* C22H24S2 [#2], at 1 GPa: DFT-LDA computed smallest direct gap 2.678 eV
* SrZrPI [#160]: SCAN mean Fermi velocity 1.543 10⁵ m/s
* CaSnSb2 [#122]: HSE06 hybrid DFT computed band gap 0.63 eV
* Fe2CoB2 [#71], at 15 GPa: PBEsol+DMFT computed band gap 0.00 eV
* Fe2CoNiGe8 [#71], -0.8% biaxial strain in the (010) plane: SevenNet-0 (machine-learned potential) energy relative to the unstrained cell 1.337 meV/atom, mean in-plane stress, positive in tension -1.584 GPa
* Ta6FeSb2 [#189]: r2SCAN meta-GGA volume 17.9 Å³ per atom
* KNaTa2O6 [Amm2]: WC (remark: doubtful) electron effective mass 0.40 electron masses
* ordered Sn0.5Si1.5O3 [#146], on the lattice of SnGe3O6: rev-vdW-DF2 elastic constant C33 13.59 GPa, elastic constant C44 7.92 GPa, Poisson's ratio (Hill average) 0.214
* V2RhS4Se2 [#156]: rMS-RPBEl magnetic moment 0.20 μB per atom
* Co3PtCu [R3m], at 2.5 GPa: TM density of states within about 0.2 eV of the Fermi level 0.799 states/eV per atom, spin polarisation near the Fermi level -61.29 %, largest spin moment on one atom 1.828 μB
* Mg8Ag6AlIn [#139]: HSE06 hybrid DFT density of states within about 0.4 eV of the Fermi level 0.263 states/eV per atom
* Ti6C3S2 [#12], -2% biaxial strain in the (100) plane: MACE-MPA-0 (machine-learned potential) volume 12.8 Å³ per atom
* Bi3SbTe6 [#166], R-3m order with 17% unlike pairs: MS-B86bl computed band gap 0.34 eV
* Sr3Sc2ZrO9 [#164], on the lattice of Ba3Sc2ZrO9: vdW-DF-cx density of states within about 0.4 eV of the Fermi level 0.741 states/eV per atom
* In3GaBSb5 [#160], -3% uniaxial strain along [0001]: r2SCAN meta-GGA mean transverse strain 0.820 %
* ordered CdSe0.5Te0.5 [#156]: evGW0@r²SCAN computed smallest direct gap 1.253 eV
* CaPdGa2Ge [#107]: SevenNet-0 (machine-learned potential) volume 19.8 Å³ per atom
* Fr3KBr4 [#65], -1.5% uniaxial strain along [010]: DFT (PBEsol) (remark: doubtful) hole mass (harmonic mean over directions) 1.121 m_e
* Pt7In3 [C2/m], at 5 GPa: PET-OMat-S (machine-learned potential) volume 16.5 Å³ per atom
* Fe6BP2 [#189], no spin: AM05 density of states within about 0.2 eV of the Fermi level 1.377 states/eV per atom
* Ni3N2 [#167]: PET-OMat-S (machine-learned potential) lowest optical phonon at the zone centre (negative if imaginary) -71.12 cm⁻¹
* AgSbSn [#166]: DFT-LDA (remark: doubtful) density of states within about 0.2 eV of the Fermi level 0.282 states/eV per atom
* Y6WO12 [#148], +2% uniaxial strain along [0001]: TASK computed smallest direct gap 4.167 eV
* SrTl2Se2O8 [#166]: HSE06+BSE binding energy of the lowest direct exciton 1.369 eV, energy of the lowest bright exciton 5.026 eV, refractive index at 589 nm with excitons 2.017
* SrHgF4 [#63]: HSE06 hybrid DFT computed band gap 3.36 eV
* ordered Ge0.5Si0.5O2 [#43], -1.5% uniaxial strain along [001]: vdW-DF-cx computed smallest direct gap 4.081 eV
* lithium metasilicate [#36], +3.6% uniaxial strain along [010], other dimensions held: GLLB-SC computed smallest direct gap 9.074 eV
* HfMoN2 [#187], -1.5% biaxial strain in the (10-10) plane: DFT (PBEsol) density of states within about 0.2 eV of the Fermi level 0.368 states/eV per atom, energy relative to the unstrained cell 7.633 meV/atom, mean in-plane stress, positive in tension -7.192 GPa
* C6H3Br3 [C2/c]: r²SCAN+D3(BJ) computed band gap 3.34 eV
* Ba2HfGeO6 [#123]: G0W0+BSE reflectance at 589 nm 12.27 %, refractive index at 589 nm 2.079
* NbCu3 [Fm-3m]: RPA@r²SCAN formation energy 0.09 eV per atom
* In2AlP2As [I4/mmm]: DFT (PBEsol) bulk modulus 86 GPa